Simulation summary

r²SCAN+rVV10 gives YAg3Sc2Te6 [C2/m, No. 12] a calculated lowest direct energy gap with spin–orbit effects of 0.95 eV.
r²SCAN gives Ni3Zn2 [Fdd2, No. 43] a ρλ figure of merit along the worst transport axis of 15.7 ×10⁻¹⁶ Ω m².
r²SCAN+rVV10 gives Ba2Cu3AgSb4 [P-4m2] a compression modulus of 65 GPa.
r²SCAN shifted to the HSE06 gap gives Ba3(UO2)2(As2O7)(AsO4)2 [C2/c, No. 15] a RI (long-wavelength limit) of 1.78, an optical permittivity ε_opt of 3.17, an index of refraction n for 589 nm light of 1.81, a long-wavelength Δn of 0.080, a birefringence value (Δn) at λ = 589 nm of 0.077 and an Abbe number Vd of 42.
r²SCAN gives Ti3Mn2Ir [P4/mmm, No. 123] a bare conduction-electron plasma energy Ep of 4.07 eV, a minimum unscreened plasma energy over polarizations of 3.46 eV, a lowest plasmon energy of 14.83 eV, an opaque-surface solar absorptance α_sol of 43 %, a visible light transmittance of a 10 nm film of 16 % and a spectral width of the hyperbolic regime of 0.00 eV.
r²SCAN+rVV10 gives TlHg2InCl4 [P1, No. 1] an occupied In 5s band centre relative to the VBM of -8.54 eV, a number of 5p electrons per indium atom in filled states of 1.3, a number of 3p electrons per chlorine atom in filled states of 5.4 and an occupied Cl 3p band centre relative to the VBM of -3.80 eV.
r²SCAN predicts that Pt5Zn [C2/m, No. 12] has a CIELAB lightness L* of 87, an a* value of 1, a color parameter b* of 5 and a C*ab of 5.
r²SCAN gives AgAu6Sb [Fmmm, No. 69] a Fermi-level DOS projected onto Ag 4d orbitals (per eV per Ag atom) of 0.050, a Fermi-level DOS projected onto Au 5d orbitals (per eV per Au atom) of 0.078, a Fermi-level DOS projected onto Sb 5s orbitals (per eV per Sb atom) of 0.046 and a Fermi-level DOS projected onto Sb 5p orbitals (per eV per Sb atom) of 0.42.